Computed values

Calculations on an In atom (bonded to 5 O; 3.11 Å from the defect) at interstitial H (charge +1; as a hydroxyl; nearest metals Zn at 2.5 Å, In at 2.8 Å, In at 2.8 Å, Ga at 3.0 Å and In at 3.1 Å) in amorphous InGaZnO4 (cooled at 270 K/ps) with LAK on r2SCAN geometries (remark: such values missed their lab check, which had only other elements; a learned potential made the glass) yield a ¹¹⁵In nuclear quadrupole coupling constant (C_Q) of 170 MHz.